When a complex of an arsenic-for-silicon substitution and a carbon-for-oxygen substitution in quartz (O$_2$Si) (space group P3$_2$21) (charge 0, spin 1/2, about C1 symmetry, nucleus: Si with 4 O at 1.60 to 1.64 Å, 2.81 Å from the atom with the most spin) is calculated with HSE (remark: the isotropic part lacks core polarization), the isotropic ²⁹Si hyperfine coupling a is -46.3 MHz and the axial ²⁹Si hyperfine coupling b (A∥ = a + 2b) is -3.56 MHz. We ran r²SCAN on HSE06 geometries on B on Si's site next to interstitial Fe in diamond cubic Si (space group Fd-3m) (charge +1, spin 2, about Cs symmetry, nucleus: Si with 4 Si at 2.36 to 2.42 Å and 1 Fe at 2.74 Å, 2.74 Å from the atom with the most spin) (remark: the isotropic part lacks core polarization) and found that its isotropic ²⁹Si hyperfine coupling a is -6.25 MHz and its axial ²⁹Si hyperfine coupling b (A∥ = a + 2b) is -0.90 MHz. When a complex of fluorine at an interstitial site and oxygen at an interstitial site in 4H-CSi (4H polytype, charge 0, spin 1/2, about Cs symmetry, nucleus: Si with 4 C at 1.85 to 1.89 Å, 1.85 Å from the atom with the most spin, mean of 2 alike) is calculated with HSE (remark: this charge is never the stable one; the isotropic part lacks core polarization), the isotropic ²⁹Si hyperfine coupling a is 10.3 MHz and the axial ²⁹Si hyperfine coupling b (A∥ = a + 2b) is -1.06 MHz. We ran PBEsol on HSE06 geometries on a complex of a carbon-for-nitrogen substitution and a carbon-for-nitrogen substitution in sinoite (N$_2$OSi$_2$) (charge +1, spin 1/2, about C1 symmetry, nucleus: Si with 1 O at 1.61 Å, 2 N at 1.72 Å and 1 C at 1.87 Å, 1.87 Å from the atom with the most spin) (remark: this charge is never the stable one; the isotropic part lacks core polarization) and found that its isotropic ²⁹Si hyperfine coupling a is 17.5 MHz and its axial ²⁹Si hyperfine coupling b (A∥ = a + 2b) is 0.46 MHz. We ran DD-PBE0 on HSE06 geometries on a complex of a boron-for-silicon substitution and a carbon-for-silicon substitution in beta-N$_4$Si$_3$ (space group P6$_3$/m) (charge +1, spin 1, about Cs symmetry, nucleus: Si with 4 N at 1.70 to 1.81 Å, 1.81 Å from the atom with the most spin) (remark: the isotropic part lacks core polarization) and found that its isotropic ²⁹Si hyperfine coupling a is 21.3 MHz and its axial ²⁹Si hyperfine coupling b (A∥ = a + 2b) is 0.63 MHz.